Calculated properties

| formula | symmetry | system | functional | remark | formation energy [eV per atom] | measured |
|---|---|---|---|---|---|---|
| TaNb2MoAs4 | #1 | - | DFT (PBEsol) | - | -0.59 | - |
| ZrSHBr | #160 | freestanding sheet, thickness 1 layer | r²SCAN+D3(BJ) | - | -1.44 | - |
| Y4PdZn2Al | R-3m | - | hybrid DFT (HSE06) | doubtful: it includes the strain energy of another functional's geometry | -0.58 | - |
| TiIrP | #189 | - | PET-OMat-S (machine-learned potential) | - | -0.99 | - |
| Ti5In2Sb | #139 | - | hybrid DFT (HSE06) | doubtful: it includes the strain energy of another functional's geometry | -0.35 | - |
| VCr3Al5 | Imm2 | - | PET-OMat-S (machine-learned potential) | - | -0.03 | - |
| Y3IrNi2Al3 | #189 | - | DFT (r2SCAN) | - | -0.72 | - |
| Zr3Pt2PdZn3 | #189 | - | DFT (PBEsol) | - | -0.77 | - |
| TiPdZnAl | #216 | - | PET-OMAD-S (machine-learned potential) | - | -0.53 | - |
| Pt3Ni7 | #25 | - | DFT (r2SCAN) | - | -0.03 | Pt0.3Ni0.7 (alloy, Fm-3m): formation enthalpy -7.811 kJ/mol (298 K, solid solution, from solid Pt and Ni) |
| K4BeP2 | #166 | - | DFT (r2SCAN) | - | -0.52 | - |
| La2Ir2Ga3 | #12 | - | PET-OMAD-S (machine-learned potential) | - | -0.75 | - |
| Mg4CdHg5S2Se8 | #6 | - | DFT (r2SCAN) | - | -0.78 | - |
| NiCu3Al | #160 | - | MS1 | doubtful: it includes the strain energy of another functional's geometry | 0.00 | - |
| PtNi5Al6 | Cmmm | - | hybrid DFT (HSE06) | doubtful: it includes the strain energy of another functional's geometry | -0.79 | - |
| Li3CuCl4 | #160 | - | hybrid DFT (HSE06) | - | -1.64 | - |
| Sc4ZrRh | #12 | - | PET-OMat-S (machine-learned potential) | - | -0.32 | - |
| HfTi4N4 | #87 | - | r²SCAN+SOC | - | -1.77 | - |
| RbKAu2S2 | #38 | - | hybrid DFT (HSE06) | - | -0.83 | - |
| V3PdCu | I4mm | - | DFT (PBEsol) | - | -0.12 | - |
| Ti3MoCo2Si2Ge | Pm | - | r²SCAN+rVV10 | - | -0.69 | - |
| Sr3TaN3 | #63 | - | SG4 | doubtful: it includes the strain energy of another functional's geometry | -0.89 | - |
| Cd6Te5Se | #23 | - | hybrid DFT (HSE06) | doubtful: it includes the strain energy of another functional's geometry | -0.50 | - |
| CaSn2Ge2O9 | #5 | - | hybrid DFT (HSE06) | - | -1.84 | - |
| Ti4AuIn3 | #123 | - | r²SCAN+SOC | doubtful: it includes the strain energy of another functional's geometry | -0.31 | - |
| Ti6Fe2Co3Ir | #107 | - | PET-OMat-S (machine-learned potential) | - | -0.49 | - |
| Hg2ZnSTe2 | P3m1 | - | PET-MAD-S 1.6 (machine-learned potential) | - | -0.35 | - |
| InGa4AsSb4 | #160 | - | BEEF-vdW | doubtful: it includes the strain energy of another functional's geometry | -0.14 | - |
| Ca4MgTeS4 | #71 | - | DFT (r2SCAN) | - | -2.11 | - |
| Sc6Ag5Sn | #71 | - | DFT (r2SCAN) | - | -0.37 | - |
| RhPd2Cu5 | #139 | - | DFT (r2SCAN) | - | -0.03 | - |
| TlLaCu2Cl6 | R-3 | - | PET-MAD-S 1.6 (machine-learned potential) | - | -1.53 | - |